Compound & System & Theory & Remark & Electric quadrupole coupling constant C_Q of the O-17 nucleus [MHz] \\
\hline
amorphous InGaZnO4 & O atom (bonded to 2 In, 1 Ga and 1 Zn at 1.86 to 2.27 Å), defect-free, quenched sample 1 & r²SCAN with semicore states & such values missed their lab check; a learned potential made the glass & 1.75 \\